DFT results

| compound | space group | case | theory | remark | result |
|---|---|---|---|---|---|
| gas-phase ion-pair formation e⁻ + ZnMe2 → ZnMe⁺ + CH3⁻ + e⁻ | - | - | ωB97M-V//ωB97X-D3(BJ) | not checked against measurements | reaction threshold energy from thermochemistry at 0 K 10.38 eV |
| bare monoclinic HfO2(001) | - | etch step *HfCl2 + HCl(g) → *HfCl2-Cl + H (on 1 O) (HCl splitting its H-Cl bond; once the site has reacted with 2 HCl), 1.06 nm² cell | RPBE//r²SCAN+rVV10 | not checked against measurements; the surface is metastable, as it has a lower form | energy change from the separated reactants to the product -0.27 eV |
| gas-phase dissociation ScH(OMe)2⁻ → ScH(OMe)⁻ + OCH3 | - | - | ωB97M-V//ωB97X-D3(BJ) | not checked against measurements | reaction energy for dissociation at 0 K 4.68 eV |
| amorphous SiO2 film surface with an areal OH density of 4.1/nm² | - | reaction O-[C3H9Si]* + ZrCl4 → O-ZrCl3* + [C3H9Si]Cl at a full inhibitor layer of (dimethylamino)trimethylsilane (bound by SiMe3(NMe2) + H* → SiC3H9* + C2H7N; 2.8 per nm²), 1.45 nm² surface unit cell, gas-phase pressure of 10 Pa | transition-state theory on HSE06-D3(BJ)//r²SCAN+rVV10 | not checked against measurements; one patch of a glass that a learned potential made; the slab has a lower form; with estimated vibrations | common logarithm of the forward reaction rate coefficient (per second, from the adsorbed state) at 250 °C -5.6 |
| C54 TiSi2(001) / one sheet of h-BN / C54 TiSi2(001) junction | - | listed from the bottom up, matched at 1:4:1 surface cells, strained by up to 2.8%, each crystal's close-packed rows turned from the last one's by 29° then 29°, with a the shortest axis and c the longest, taking the sheet's zigzag rows | PBEsol + Landauer transport | the same calculation in r2SCAN missed its lab check on sharp joins of pure metals; an idealized interface | area-specific resistance 6.72 fΩ m²; ⟨R⟩, average electron reflection probability 77.4 %; Landauer conductance divided by cross-sectional area 0.1152 ×10¹⁵ S/m² |
| gaseous MoOCl(NEtMe) | - | name: chloro(ethylmethylamido)oxomolybdenum | ωB97M-V//ωB97X-D3(BJ) | not checked against measurements; a ground state's spin is unsure; spin-contaminated | VIE 7.85 eV |
| amorphous Al2O3 film surface with an areal OH density of 7.2/nm² | - | reaction C5H7O2* + H* → Hacac at a full inhibitor layer of acetylacetone (enol) (bound by Hacac + OH* → C5H7O2* + H2O; 3.6 per nm²), surface cell area 1.11 nm² | transition-state theory on rev-vdW-DF2//r²SCAN+rVV10 | r2SCAN+rVV10 missed its lab check on layers' densities and losses; one patch of a glass that a learned potential made; the loss may only thin the layer; the slab has a lower form | lg(r_net / s⁻¹) per site, competing pathways excluded, T = 150 °C 0.4; lg(r_net / s⁻¹) per site, competing pathways excluded, T = 250 °C 2.9; lg(r_net / s⁻¹) per site, competing pathways excluded, T = 350 °C 4.6; lg(r_net / s⁻¹) per site, competing pathways excluded, T = 450 °C 5.8 |
| reaction cyclo[C(CH2CH3)(SiCl3)CHCHCHCH]* → (EtCp)* + SiCl3* on Ni/Si-terminated NiSi(010) (axes b < a < c) | - | - | harmonic transition-state theory on r²SCAN+rVV10//rev-vdW-DF2 | the same calculation in rev-vdW-DF2 missed its lab check on barriers; the barrier may be too low, as DFT didn't follow the whole path | log₁₀ of the forward rate constant k_f (s⁻¹) at 200 °C -8.2; log₁₀ of the forward rate constant k_f (s⁻¹) at 300 °C -4.1; log₁₀ of the forward rate constant k_f (s⁻¹) at 400 °C -1.3; log₁₀(k_−1/s⁻¹), reverse step, per site with θ = 1 for each reacting adsorbate, T = 300 °C -13.3; log10 of the reactive sticking probability at 300 °C -2.6 |
| aqueous conversion of [RuOF3(OH)(H2O)] (distorted octahedral, singlet) to [RuOF3(OH)(H2O)] (octahedral, triplet) | - | - | PBE0-D3(BJ)/SMD//B3LYP-D4 with no outer waters | not checked against measurements | ΔG⦵ at 25 °C 0.9 kJ/mol |
| gas-phase reaction Rh(Me-amd)(CO)2 → Rh(CO)2 + Me-amd | - | Me-amd: N,N'-dimethylacetamidinato | a collision-limit estimate on ωB97M(2)//PBE0-D3(BJ) | not checked against measurements; far from the other functionals | log10 of the upper limit to the high-pressure-limit rate constant (s⁻¹) at 200 °C -24.5; log10 of the upper limit to the high-pressure-limit rate constant (s⁻¹) at 300 °C -16.7; log10 of the upper limit to the high-pressure-limit rate constant (s⁻¹) at 400 °C -11.1 |
| InGaZnO4 | P2/m | Tc on Ga's site, with its cations ordered, net spin 3 μB at charge +1 and 4 μB at charge 0 | HISS | such values missed their lab check | emission FWHM at 0 K for hole capture in charge state 0 0.54 eV |
| O + F system (two neutral atoms in free space) | - | head-on approach along the lowest potential curve found, at the stated c.m. energy | scalar-relativistic r²SCAN | not checked against measurements | apsis of the collision at 1 eV 1.050 Å; apsis of the collision at 3 eV 1.000 Å; apsis of the collision at 10 eV 0.898 Å; apsis of the collision at 100 eV 0.592 Å; apsis of the collision at 300 eV 0.4315 Å; apsis of the collision at 1000 eV 0.2653 Å |